First-principles data

1. Ru₂Al₃ (I4/mmm), helium trapped by the ruthenium vacancy, He coordination: 9 Al + 5 Ru: r2SCAN+rVV10 on rescaled r2SCAN geometries (remark: not checked against measurements) binding energy of interstitial He to the vacancy (positive if they attract, without zero-point energy) 2.79 eV, binding energy of interstitial He to the vacancy (positive if they attract, with zero-point energy from r2SCAN) 2.80 eV
2. WN (Pm-3m), He trapped at a vacancy of N, He next to 5 N: PBEsol on rescaled r2SCAN geometries (remark: not checked against measurements; a site further from the vacancy may bind it more) binding energy of interstitial He to the vacancy (positive if they attract, without zero-point energy) 0.03 eV, binding energy of interstitial He to the vacancy (positive if they attract, with zero-point energy from r2SCAN) 0.04 eV
3. VSi₂ (P6₂22), one He atom captured by the V monovacancy, He coordination: 10 Si + 4 V: RPBE on rescaled r2SCAN geometries (remark: not checked against measurements) binding energy of interstitial He to the vacancy (positive if they attract, without zero-point energy) 3.64 eV, binding energy of interstitial He to the vacancy (positive if they attract, with zero-point energy from r2SCAN) 3.65 eV